Formula & System & Functional & Remark & Density of states within about 0.4 eV of the Fermi level [states/eV per atom] & Spin polarisation near the Fermi level [%] & Net spin moment of the cell [μB] & Largest spin moment on one atom [μB] \\
\hline
L12 FePd₃ & substitutional nickel on the iron site, 25% Ni-doped & HISS & doubtful: the cells may be in different spin or electronic states, so their differences needn't come from the stated change & 0.511 & -62.02 & 15.28 & 3.654 \\